First-principles data

* amorphous InGaZnO<sub>4</sub> (a-InGaZnO<sub>4</sub>), 24 Zn atoms, quenched structure 2, no defects: r2SCAN (remark: such values missed their lab check; a learned potential made the glass) mean size of the quadrupole coupling C_Q of ⁶⁷Zn (over all) 23.5 MHz, mean size of the quadrupole coupling C_Q of ⁶⁷Zn (over the 21 bonded to 4 O) 24.9 MHz
* diamond (carbon), substitutional Cl dopant, charge +1, spin 1, about C2v symmetry, nucleus: C with 3 C at 1.48 Å and 1 Cl at 2.03 Å, with the most spin, mean of 2 alike: HSE06 isotropic ¹³C hyperfine coupling a 62.8 MHz, axial ¹³C hyperfine coupling b (A∥ = a + 2b) 38.5 MHz, net spin on the atom (in its Voronoi cell) 0.613 electrons, net s spin on the atom (in its PAW sphere) 0.031 electrons, net p spin on the atom (in its PAW sphere) 0.412 electrons
* aqueous-phase CO<sub>3</sub>²⁻, singlet; ligand, in any protonation state: carbonate: ωB97M-V/SMD//B3LYP-D4 with 12 explicit outer waters mean total intrinsic atomic orbital charge on the outer waters -0.66 e
* elementary step HCOOH* + * → HCO* + OH* on W(110): optB88-vdW//rev-vdW-DF2 (remark: not checked against measurements) reaction energy (each species adsorbed separately) -1.44 eV